Computed values

We ran r2SCAN meta-GGA on orthorhombic SnNiDy (#62) (remark: 4f moments left out) and found that its total magnetic moment per atom is 0.0 μB/atom.

When rhombohedral In5Li14 (#166) is calculated with DFT (PBE), the total magnetic moment per atom is 0.0 μB/atom.

We ran r2SCAN meta-GGA on Fe7Rh (Im-3m) and found that its total magnetic moment per atom is 2.5 μB/atom.

We ran r2SCAN meta-GGA on rhombohedral EuCa3N2H2 (#166) (remark: the magnetic order is undecided) and found that its total magnetic moment per atom is 0.9 μB/atom.